TM run on Lu3ScCS3 (Amm2) (remark: doubtful: it includes the strain energy of another functional's geometry) finished: ΔE_mix vs. Cmmm Sc₄CS₃ and Cmmm Lu₄CS₃ = 9.972 meV/atom